DFT results

At the r²SCAN level, GaFe2Si (P4/mmm) (remark: doubtful) shows a spin polarisation in the vicinity of the Fermi level of -17.76 %.

At the HSE level, antimony at the chromium position (Sb_Cr) (site 2 of 2) in AuCr4GeC2 (P-6m2) (1 in 16) shows a spin polarisation in the vicinity of the Fermi level of 5.88 % and a largest on-site spin moment of 2.967 Bohr magnetons.

At the GGA-PBEsol level, AlFe2Ti (P4/mmm) (remark: doubtful: the average over energy may be far from the value at the Fermi level itself, and can even change the other way) shows a spin polarisation in the vicinity of the Fermi level of -39.00 %.

According to r2SCAN+rVV10, phosphorus at the antimony position (P_Sb) (next to 3 Ni, 1 Rh and 6 Ti) in NiRhTi2Sb2 (R3m) (1 in 8) has a spin polarisation in the vicinity of the Fermi level of 27.80 %, a cell spin magnetic moment of 3.046 Bohr magnetons and a largest on-site spin moment of 1.232 Bohr magnetons.

According to r²SCAN, chromium at the silver position (Cr_Ag) in L12 InAg3 (1 in 24) has a spin polarisation in the vicinity of the Fermi level of 0.72 % and a largest on-site spin moment of 4.075 Bohr magnetons.

According to GGA-PBEsol, strontium at the praseodymium position (Sr_Pr) in Ni2PrGe2 (I4/mmm) (1 in 5) has a spin polarisation in the vicinity of the Fermi level of 51.70 % and a largest on-site spin moment of 1.978 Bohr magnetons.

According to GGA-PBEsol, NiYbSb half-Heusler has a spin polarisation in the vicinity of the Fermi level of -28.42 % and a largest on-site spin moment of 0.280 Bohr magnetons.

At the GGA-PBEsol level, Nb substituting for Ta in TaVPd6 (P4/mmm) (1 in 4) (remark: doubtful: the average over energy may be far from the value at the Fermi level itself, and can even change the other way) shows a spin polarisation in the vicinity of the Fermi level of 77.95 %.

At the GGA-PBEsol level, the (110) surface of Fe2PtPdNi2 (P4/mmm) (11.1 Å film) (remark: doubtful) shows a spin polarisation in the vicinity of the Fermi level of -64.81 %.

According to rVV10, a neutral vanadium monovacancy (v_V) in PVS4 (P-1) (36-atom cell) (remark: doubtful: the cells may be in different spin or electronic states, so their differences needn't come from the stated change) has a spin polarisation in the vicinity of the Fermi level of -5.31 %, a cell spin magnetic moment of 0.683 Bohr magnetons and a largest on-site spin moment of 0.430 Bohr magnetons.

At the SOGGA level, a (110) slab of Al3CuCo2 (P4/mmm) (4.0 Å film) (remark: doubtful) shows a spin polarisation in the vicinity of the Fermi level of -33.01 %.

At the r2SCAN+D3(BJ)-ATM level, a neutral indium monovacancy (v_In) in InVTiC (P63mc) (32-atom cell) shows a spin polarisation in the vicinity of the Fermi level of 10.78 % and a largest on-site spin moment of 0.848 Bohr magnetons.

According to BLYP, the (110) surface of Zr2Ti2CrN5 (I4/mmm) (4.4 Å film) has a spin polarisation in the vicinity of the Fermi level of -5.87 % and a largest on-site spin moment of 3.039 Bohr magnetons.

According to GGA-PBEsol, lithium at the gold position (Li_Au) (next to 2 Au and 10 Ni) in Au3Ni13 (Amm2) (1 in 6) (remark: doubtful: the average over energy may be far from the value at the Fermi level itself, and can even change the other way) has a spin polarisation in the vicinity of the Fermi level of -61.53 %.

At the r²SCAN level, niobium at the vanadium position (Nb_V) in Fe3V2Si (P63/mmc) (1 in 12) (remark: doubtful: the cells may be in different spin or electronic states, so their differences needn't come from the stated change) shows a spin polarisation in the vicinity of the Fermi level of 35.25 %, a cell spin magnetic moment of 35.36 Bohr magnetons and a largest on-site spin moment of 2.065 Bohr magnetons.

At the GGA-PBEsol level, SnNi4U (F-43m) shows a spin polarisation in the vicinity of the Fermi level of 44.46 % and a largest on-site spin moment of 1.018 Bohr magnetons.

At the LDA level, nickel at the cobalt position (Ni_Co) in Heusler SnCo2Mn (1 in 16) (remark: doubtful: the average over energy may be far from the value at the Fermi level itself, and can even change the other way) shows a spin polarisation in the vicinity of the Fermi level of 8.37 %.

According to GGA-PBEsol, lithium at the aluminum position (Li_Al) in L12 trinickel aluminide (1 in 8) (remark: doubtful: the average over energy may be far from the value at the Fermi level itself, and can even change the other way) has a spin polarisation in the vicinity of the Fermi level of -26.99 %.

At the HSE level, indium at the gallium position (In_Ga) (2-fold site) in Ga5Fe (I4/mcm) (1 in 20) (remark: doubtful) shows a spin polarisation in the vicinity of the Fermi level of -29.47 %, a cell spin magnetic moment of 9.141 Bohr magnetons and a largest on-site spin moment of 2.719 Bohr magnetons.

According to GGA-PBEsol, nickel at the platinum position (Ni_Pt) (12-fold site) in Pt2Co (P-62m) (1 in 18) (remark: doubtful: the average over energy may be far from the value at the Fermi level itself, and can even change the other way) has a spin polarisation in the vicinity of the Fermi level of -52.06 %.

At the LDA level, silver at the nickel position (Ag_Ni) (site 2 of 2) in SnZnNi6 (P-6m2) (1 in 18) (remark: doubtful) shows a spin polarisation in the vicinity of the Fermi level of -7.86 % and a cell spin magnetic moment of 1.313 Bohr magnetons.

At the r²SCAN level, a neutral Sr vacancy (5-fold site) in Sr3OsO6 (P-1) (30-atom cell) shows a spin polarisation in the vicinity of the Fermi level of 89.58 %, a cell spin magnetic moment of 4 Bohr magnetons and a largest on-site spin moment of 0.791 Bohr magnetons.

According to r²SCAN, neutral antisite ruthenium on the iron sublattice (Ru_Fe) (site 1 of 3) in Fe3RuSr4O12 (P4/mmm) (40-atom cell) has a spin polarisation in the vicinity of the Fermi level of 39.63 % and a largest on-site spin moment of 3.837 Bohr magnetons.

At the HSE level, copper at the manganese position (Cu_Mn) (site 3 of 3) in RhMn3La2P4 (P-4m2) (1 in 9) shows a spin polarisation in the vicinity of the Fermi level of -11.46 % and a largest on-site spin moment of 4.246 Bohr magnetons.